Computed values

| compound | space group | system | theory | energy relative to the unstrained cell [meV/atom] | uniaxial stress, positive in tension [GPa] |
|---|---|---|---|---|---|
| TiO2 | P3121 | +1.6% uniaxial strain along [1-100], other dimensions held | MACE-MPA-0 (machine-learned potential) | 0.899 | 0.910 |